Calculated properties

Cu2CdGeSeTe3 [Cm], (001)-plane biaxial strain: -1.5% by optB86b-vdW -> density of states within about 0.2 eV of the Fermi level 0.054 states/eV per atom
CaAuLi [Imm2], at 4.5 GPa by PBEsol -> density of states within about 0.2 eV of the Fermi level 0.465 states/eV per atom
Ta2HfB6 [P6/mmm], using the Ta2NbB6 cell parameters by WC -> density of states within about 0.2 eV of the Fermi level 0.243 states/eV per atom
In3As2 [P-3m1] by HSE06 -> density of states within about 0.2 eV of the Fermi level 0.292 states/eV per atom
RuCoNiAl3 [P4mm], +1% biaxial strain in the (110) plane by WC -> density of states within about 0.2 eV of the Fermi level 0.398 states/eV per atom
MnRhPtZn [F-43m] by r²SCAN-L -> density of states within about 0.2 eV of the Fermi level 0.454 states/eV per atom, mean Fermi velocity 3.803 10⁵ m/s, spin polarisation near the Fermi level 34.02 %, largest spin moment on one atom 3.770 μB
1T-VS2 [P-3m1], +3.38% shear strain between [11-20] and [0001] by LDA (VWN) -> density of states within about 0.2 eV of the Fermi level 0.849 states/eV per atom, mean Fermi velocity 2.647 10⁵ m/s, largest spin moment on one atom 0.000 μB
CaZnAl [P4/nmm] by MS2 -> density of states within about 0.2 eV of the Fermi level 0.471 states/eV per atom
4H hexagonal Ag, uniaxially strained by +1.2% along [11-20] by HISS -> density of states within about 0.2 eV of the Fermi level 0.230 states/eV per atom, mean Fermi velocity 15.38 10⁵ m/s, energy relative to the unstrained cell 0.524 meV/atom, uniaxial stress, positive in tension 0.834 GPa
Mo2Ag2Cu [I4mm], at 8 GPa by optB88-vdW -> density of states within about 0.2 eV of the Fermi level 0.678 states/eV per atom
Mg3Cu2In [P4/mmm], (001)-plane biaxial strain: -1.5% by MS0 -> density of states within about 0.2 eV of the Fermi level 0.290 states/eV per atom
MgLa2Y [P4mm], (001)-plane biaxial strain: +0.8% by r2SCAN -> density of states within about 0.2 eV of the Fermi level 1.272 states/eV per atom, mean Fermi velocity 2.873 10⁵ m/s, energy relative to the unstrained cell 0.303 meV/atom, mean in-plane stress, positive in tension 0.222 GPa
Ni6Ge2Si [P-62m], (0001)-plane biaxial strain: +1% by HSE06 -> density of states within about 0.2 eV of the Fermi level 0.199 states/eV per atom
Ca2Rh3Cd [R-3m] by HSE06 -> density of states within about 0.2 eV of the Fermi level 0.397 states/eV per atom, shear modulus (Hill average) 42.29 GPa, Young's modulus (Hill average) 111.9 GPa, elastic constant C11 167.1 GPa, elastic constant C12 79.08 GPa, elastic constant C13 66.92 GPa
Ti3S3Se2Te [R3] by MN15-L -> density of states within about 0.2 eV of the Fermi level 0.203 states/eV per atom
HfAgGa2 [P4/mmm], on the lattice of NbAgGa2 by PBEsol -> density of states within about 0.2 eV of the Fermi level 0.308 states/eV per atom, Drude plasma energy (mean over directions) 5.493 eV, Drude plasma energy (in the basal plane) 4.958 eV, Drude plasma energy (along c) 6.430 eV, resistivity times mean free path, ρλ (mean over directions) 13.28 10⁻¹⁶ Ω m², resistivity times mean free path, ρλ (in the basal plane) 16.84 10⁻¹⁶ Ω m²
ZrAuZn2 [F-43m] by LDA -> density of states within about 0.2 eV of the Fermi level 0.347 states/eV per atom, mean Fermi velocity 6.466 10⁵ m/s
Mo2ReSSe5 [Cm], (001)-plane biaxial strain: -1.6% by LDA -> density of states within about 0.2 eV of the Fermi level 0.448 states/eV per atom
BaCu2Ni [R3m], using the BaIr2Ni cell parameters by HSEsol -> density of states within about 0.2 eV of the Fermi level 0.407 states/eV per atom, mean Fermi velocity 6.288 10⁵ m/s
CoAlF6 [R-3] by r2SCAN (remark: doubtful: the run may have ended in a false, metastable or unconverged electronic or spin state) -> density of states within about 0.2 eV of the Fermi level 0.649 states/eV per atom, spin polarisation near the Fermi level -100 %
LaPtAl3 [I4mm] by TPSS -> density of states within about 0.2 eV of the Fermi level 0.506 states/eV per atom
Ti5Nb3 [P4/mmm] by PBEsol -> density of states within about 0.2 eV of the Fermi level 1.760 states/eV per atom, shear modulus (Hill average) 21.99 GPa, Young's modulus (Hill average) 62.56 GPa, elastic constant C11 168.3 GPa, elastic constant C12 113.3 GPa, elastic constant C13 120.0 GPa
NbCu2Al [P4mm] by r2SCAN -> density of states within about 0.2 eV of the Fermi level 0.338 states/eV per atom, mean Fermi velocity 6.162 10⁵ m/s, Drude plasma energy (mean over directions) 5.223 eV, Drude plasma energy (in the basal plane) 5.460 eV, Drude plasma energy (along c) 4.713 eV, resistivity times mean free path, ρλ (mean over directions) 12.24 10⁻¹⁶ Ω m²
In4GaAsBi4 [Imm2] by r2SCAN -> density of states within about 0.2 eV of the Fermi level 0.054 states/eV per atom
In3NAs2 [P3m1] by SCAN -> density of states within about 0.2 eV of the Fermi level 0.112 states/eV per atom
TiCu2Sn [I4/mmm] by HSE06 -> density of states within about 0.2 eV of the Fermi level 0.496 states/eV per atom, mean Fermi velocity 4.862 10⁵ m/s
NiSi [Pmmn], +1.12% shear deformation between [001] and [010] by vdW-DF3-opt2 -> density of states within about 0.2 eV of the Fermi level 0.276 states/eV per atom, mean Fermi velocity 5.883 10⁵ m/s
HfTa2CN2 [I4mm] by HSE06 -> density of states within about 0.2 eV of the Fermi level 0.226 states/eV per atom
ordered SrZn0.5Cd1.5SnSi [C2], using the Sr2ZnCd3Ge2Si2 cell parameters by SG4 -> density of states within about 0.2 eV of the Fermi level 0.263 states/eV per atom
La4BiAsSb2 [P2/m] by HISS+SOC -> density of states within about 0.2 eV of the Fermi level 0.070 states/eV per atom
Ga5N2P2Sb [R3m] by AM05 (remark: doubtful) -> density of states within about 0.2 eV of the Fermi level 0.173 states/eV per atom
ZrAuCu4 [F-43m] by TPSS -> density of states within about 0.2 eV of the Fermi level 0.546 states/eV per atom